Computed values

Task: estimate the r2SCAN meta-GGA result for Si: silicon with 1 Na added and 3 Si removed, in charge state −1, structure 49fe11.
Answer: relative energy (starting structure = 0) -0.81 eV